First-principles data

According to PBE0-D3(BJ), the gas-phase reaction GeH2Et2 → GeHEt2 + H has an interatomic distance from germanium to the hydrogen atom of the leaving ligand in the reactant of 1.537 angstrom, a total Wiberg-Mayer bond order to the leaving ligand of 0.95, a relaxed force constant of the cleaved bond, before cleavage of 258 N/m, a Bader charge of the leaving ligand in the reactant of -0.37 e and a vertical bond dissociation energy, electronic energy only of 360 kJ/mol.

According to PBE0-D3(BJ), the gas-phase reaction GeH3Me → GeH2Me + H has an interatomic distance from germanium to the hydrogen atom of the leaving ligand in the reactant of 1.530 angstrom, a total Wiberg-Mayer bond order to the leaving ligand of 0.96, a relaxed force constant of the cleaved bond, before cleavage of 266 N/m, a Bader charge of the leaving ligand in the reactant of -0.36 e and a vertical bond dissociation energy, electronic energy only of 361 kJ/mol.

At the PBE0-D3(BJ) level, the gas-phase reaction GeH3(OMe) → GeH2(OMe) + H shows an interatomic distance from germanium to the hydrogen atom of the leaving ligand in the reactant of 1.533 angstrom, a total Wiberg-Mayer bond order to the leaving ligand of 0.93, a relaxed force constant of the cleaved bond, before cleavage of 264 N/m, a Bader charge of the leaving ligand in the reactant of -0.35 e and a vertical bond dissociation energy, electronic energy only of 353 kJ/mol.

According to PBE0-D3(BJ), the gas-phase reaction GeH3F → GeH2F + H has an interatomic distance from germanium to the hydrogen atom of the leaving ligand in the reactant of 1.524 angstrom, a total Wiberg-Mayer bond order to the leaving ligand of 0.94, a relaxed force constant of the cleaved bond, before cleavage of 276 N/m, a Bader charge of the leaving ligand in the reactant of -0.33 e and a vertical bond dissociation energy, electronic energy only of 359 kJ/mol.

According to PBE0-D3(BJ), the gas-phase reaction GeH4 → GeH3 + H has an interatomic distance from germanium to the hydrogen atom of the leaving ligand in the reactant of 1.525 angstrom, a total Wiberg-Mayer bond order to the leaving ligand of 0.98, a relaxed force constant of the cleaved bond, before cleavage of 272 N/m, a Bader charge of the leaving ligand in the reactant of -0.34 e and a vertical bond dissociation energy, electronic energy only of 361 kJ/mol.